Calculated properties

Pd at the Σ7 (0001) twist grain boundary in hcp Ru, one solute atom per 1.33 nm² | RPBE (remark: the same calculation in r2SCAN missed its lab check) | segregation energy at the most stable site, relative to a substitutional site in bulk Ru (negative = favorable segregation): -0.41 eV